the reaction SiH3N(CH3)2* → SiH2N(CH3)2* + H* on Si-terminated CoSi2(111) precovered with 1.8 PF3 per nm², 1.12 nm² cell by rev-vdW-DF2 -> Si–H distance in the transition state, breaking bond 1.58 angstrom, absolute value of the transition-state imaginary frequency, frozen slab 311 cm-1, net atomic Bader charges summed over the adsorbate in the transition state -0.20 e, zero-point energy correction to the forward activation energy -0.06 eV
reaction Si2H6* → SiH3SiH2* + H* on Si-terminated PtSi(011) (axes b < a < c) precovered with 15.8 Si per nm², 1.58 nm² cell by rev-vdW-DF2 (remark: the search may have missed a lower arrangement of the layer) -> Si–H distance in the transition state, breaking bond 1.68 angstrom, absolute value of the transition-state imaginary frequency, frozen slab 212 cm-1, net atomic Bader charges summed over the adsorbate in the transition state -0.24 e, zero-point energy correction to the forward activation energy -0.05 eV
the reaction SiH3N(CH3)2* → SiH2N(CH3)2* + H* on Ni/Si-terminated NiSi(111) precovered with 7.8 Ni per nm², 1.16 nm² cell by rev-vdW-DF2 -> Si–H distance in the transition state, breaking bond 1.89 angstrom, absolute value of the transition-state imaginary frequency, frozen slab 360 cm-1, net atomic Bader charges summed over the adsorbate in the transition state 0.04 e, zero-point energy correction to the forward activation energy -0.04 eV
SiHCl3* → SiCl3* + H* on O-precovered, Si-terminated tetragonal WSi2(112) (12.9 O/nm²), 1.24 nm² cell by rev-vdW-DF2 (remark: the surface itself rearranges; may include a further rebuilding of the surface) -> Si–H distance in the transition state, breaking bond 2.15 angstrom, absolute value of the transition-state imaginary frequency, frozen slab 706 cm-1, net atomic Bader charges summed over the adsorbate in the transition state -0.68 e, zero-point energy correction to the forward activation energy -0.10 eV
surface reaction SiH4* → SiH3* + H* over CoSi(100) (Co/Si termination) at a Me-amd coverage of 3.2 per nm², 1.56 nm² cell, Me-amd: N,N'-dimethylacetamidinate by rev-vdW-DF2 (remark: the layer has a lower arrangement that the search missed) -> Si–H distance in the transition state, breaking bond 2.52 angstrom, absolute value of the transition-state imaginary frequency, frozen slab 341 cm-1, net atomic Bader charges summed over the adsorbate in the transition state -0.31 e, zero-point energy correction to the forward activation energy -0.06 eV
SiH2F* ⟶ SiHF* + H* on the Si-terminated ZrSi2(021) surface (c < a < b) by rev-vdW-DF2 -> Si–H distance in the transition state, breaking bond 2.19 angstrom, absolute value of the transition-state imaginary frequency, frozen slab 618 cm-1, net atomic Bader charges summed over the adsorbate in the transition state -0.56 e, zero-point energy correction to the forward activation energy -0.10 eV
elementary step SiH4(ads) + I(ads) → SiH3(ads) + HI(ads) on tetragonal MoSi2(112) (Si termination) precovered with 5.6 I nm⁻², 1.24 nm² cell by rev-vdW-DF2 (remark: the surface itself rearranges; the search may have missed a lower arrangement of the layer) -> Si–H distance in the transition state, breaking bond 1.74 angstrom, H···I distance in the TS geometry (bond making) 2.12 angstrom, absolute value of the transition-state imaginary frequency, frozen slab 603 cm-1, net atomic Bader charges summed over the adsorbate in the transition state -0.29 e, zero-point energy correction to the forward activation energy -0.09 eV
SiH3–H bond-breaking step SiH4* → SiH3* + H* on Si-terminated NiSi2(111) with 1.7 PF3 nm⁻² preadsorbed, 1.15 nm² cell by rev-vdW-DF2 -> Si–H distance in the transition state, breaking bond 1.75 angstrom, absolute value of the transition-state imaginary frequency, frozen slab 552 cm-1, net atomic Bader charges summed over the adsorbate in the transition state -0.23 e, zero-point energy correction to the forward activation energy -0.06 eV
reaction SiH3* → SiH2* + H* on Si-terminated IrSi(011) (axes b < a < c) precovered with 15.3 Si per nm², 1.57 nm² cell by rev-vdW-DF2 (remark: the layer is metastable) -> Si–H distance in the transition state, breaking bond 1.90 angstrom, absolute value of the transition-state imaginary frequency, frozen slab 537 cm-1, net atomic Bader charges summed over the adsorbate in the transition state -0.32 e, zero-point energy correction to the forward activation energy -0.10 eV
surface reaction Si3H8* → SiH3SiHSiH3* + H* over MnP-structured RhSi(011), Si-terminated, axes b < a < c, with a preadsorbed F density of 10.1 per nm², 1.58 nm² cell by rev-vdW-DF2 (remark: the layer has a lower arrangement that the search missed; the surface itself rearranges; counts from the reactant's rearranged layer; the top may be too high, as its layer is in a higher form than the reactant's; may include a further rebuilding of the surface; DFT didn't follow the whole path) -> Si–H distance in the transition state, breaking bond 1.62 angstrom, absolute value of the transition-state imaginary frequency, frozen slab 38 cm-1, net atomic Bader charges summed over the adsorbate in the transition state 0.39 e, zero-point energy correction to the forward activation energy -0.01 eV
SiH3Cl* → SiH2Cl* + H* on Ru/Si-terminated CsCl-type RuSi(110) with 7.2 Cl/nm² preadsorbed, 0.97 nm² cell by rev-vdW-DF2 (remark: the surface itself rearranges; the layer rearranges into a higher form than its reference, and a lower one may exist) -> Si–H distance in the transition state, breaking bond 2.56 angstrom, absolute value of the transition-state imaginary frequency, frozen slab 240 cm-1, net atomic Bader charges summed over the adsorbate in the transition state -0.12 e, zero-point energy correction to the forward activation energy -0.05 eV